{"formula": "amorphous HfO2 with 6.7×10¹⁴ OH/cm²", "case": "tetraisopropoxohafnium adsorbed on a full inhibitor layer of (dimethylamino)trimethylsilane (bound by SiMe3(NMe2) + H* → SiC3H9* + C2H7N; 2.5 per nm²), less one molecule per cell,, cell footprint 1.19 nm²", "xc": "transition-state theory on r²SCAN+rVV10", "remark": "not checked against measurements; one patch of a glass that a learned potential made; with estimated vibrations", "Arrhenius activation energy of molecular desorption (250 °C) [eV]": 1.12, "log10 of the prefactor of molecular desorption in s⁻¹ (250 °C)": 19.9, "log10 of the rate constant of molecular desorption in s⁻¹ (150 °C)": 6.5, "log10 of the rate constant of molecular desorption in s⁻¹ (250 °C)": 9.1, "log10 of the rate constant of molecular desorption in s⁻¹ (350 °C)": 10.8}